Calculated properties

We ran r2SCAN+rVV10 on a cubic TaN(100)/CuAu3(100) stack and found that its work of separation is 2.41 J/m², its shortest distance across is 2.09 Å and its contact potential is -1.83 eV.

We ran r2SCAN+rVV10 on Fm-3m Ag(111) on P41212 SiO2(101) and found that its shortest distance across is 2.25 Å and its interface dipole is -2.87 eV.

When R-3m CaCN2(01-12) on I41/amd HfSiO4(101) is calculated with r2SCAN+rVV10 with HSE06 band edges, the valence offset (film less substrate) is 1.70 eV and the conduction offset (film less substrate) is -0.737 eV.

When C2/c GdNbO4(010) on Fddd Ag2SO4(111) is calculated with r2SCAN+rVV10 with HSE06 band edges (remark: 4f levels left out), the valence offset (film less substrate) is -1.69 eV and the conduction offset (film less substrate) is 0.331 eV.

We ran r2SCAN+rVV10 on a PdTe2(0001)/Y2O3(110) stack and found that its shortest distance across is 2.02 Å and its interface dipole is 1.20 eV.

We ran r2SCAN on Al3 Cu2 (P-3m1, No. 164) and found that its bulk modulus is 117 GPa.

We ran r2SCAN on Au on CdSe(10-10) and found that its interface energy is 0.577 J/m².

When AgTaO3/La0.5Y0.5ScO3, pseudomorphic on PbTiO3(001) is calculated with a dielectric-dependent hybrid+SOC, the hole barrier from the first layer into the second is 0.625 eV, the theoretical first layer's gap is 3.33 eV and the theoretical second layer's gap is 6.36 eV.